DFT results

Calculations on MnFe3Co2Ni2 (space group Amm2) (at 20 GPa) with DFT (r2SCAN) yield a net magnetic moment of 1.91 μB/atom.

Calculations on CrPd3 (space group I4/mmm) (at 10 GPa) with DFT (PBEsol) yield a net magnetic moment of 0.61 μB/atom.

Calculations on Gd2MoO6 (space group I-42m) (at 4 GPa) with hybrid DFT (HSE06) yield a net magnetic moment of 1.56 μB/atom.

With LAK, we obtain for W2CoPt (space group Pmmm) (on the lattice of W2IrPt) a net magnetic moment of 0.35 μB/atom.

Calculations on copper metasilicate (space group Pmma) with r2SCAN+rVV10 (remark: not the ground state) yield a net magnetic moment of 0.20 μB/atom.

With DFT (r2SCAN), we obtain for GdSn (space group Pm-3m) a net magnetic moment of 3.79 μB/atom.

With DFT (r2SCAN), we obtain for Ta2MnPd9 (space group I4/mmm) (I4/mmm order with 67% unlike pairs) (remark: not the ground state) a net magnetic moment of 0.42 μB/atom.

Calculations on Rh8Co (space group I4/mmm) (at 4 GPa) with BEEF-vdW yield a net magnetic moment of 0.20 μB/atom.

With DFT (r2SCAN), we obtain for Hf6TiMnPd4 (space group I4mm) (+3% shear strain between [110] and [001]) (remark: not the ground state; doubtful) a net magnetic moment of 0.18 μB/atom.

With optPBE-vdW, we obtain for V3MnIr4 (space group Cmmm) (remark: doubtful) a net magnetic moment of 0.07 μB/atom.

With hybrid DFT (HSE06), we obtain for Mn2N (space group P-31m) (spins 120° order) a net magnetic moment of 0.00 μB/atom.

With DFT (r2SCAN), we obtain for FeCoPd4Ni5 (space group Cm) (+3% biaxial strain in the (001) plane, other dimensions held) a net magnetic moment of 0.94 μB/atom.

With OFR2, we obtain for MnFe2Ni (space group P4/mmm) (-1.6% biaxial strain in the (001) plane) (remark: doubtful) a net magnetic moment of 0.70 μB/atom.

Calculations on VSe5 (space group Cmcm) (spins alternating (001) planes) with rev-vdW-DF2 yield a net magnetic moment of 0.00 μB/atom.

Calculations on ZnV2O4 (space group I41/amd) (at 2 GPa) with DFT (PBEsol) yield a net magnetic moment of 0.00 μB/atom.

With hybrid DFT (HSE06), we obtain for LiFeHfSnO6 (space group R3) (on the lattice of LiFeHfTiO6) a net magnetic moment of 0.50 μB/atom.